Task: estimate the HSE06 ΔSCF on r2SCAN+rVV10 geometries result for a surface Zr atom (bonded to 6 O, and to Cl of the adsorbate; 1.2 Å below the adsorbate-free surface's top heavy atom) beside intact adsorbed TaCl5 on hydroxylated monoclinic ZrO2(-111), with 4.5 bridging OH per nm² (coverage 0.75 per nm²) (remark: its lab check passed, but had no case like this; its calibration, in a metal, may not carry over; a bond of the surface opens; less sure for a transition metal in a compound).
Answer: binding energy E_b of the zirconium 3d5/2 level with respect to the vacuum level of the surface without adsorbates (calibrated to one measured line) 186.68 eV